DFT results

the reaction CoCp(CO)2* → CoCp(CO)* + CO* on Co/Si-terminated CoSi(100) precovered with 5.1 I per nm² (1.56 nm² cell) was studied in rev-vdW-DF2, where its transition-state Co–O bond length for the bond being broken equals 2.65 Å, its absolute value of the transition-state imaginary frequency, frozen slab equals 121 cm^-1, its Bader charge on the adsorbate in the transition state (net) equals -0.44 e and its zero-point energy contribution to the forward activation barrier equals -0.06 eV.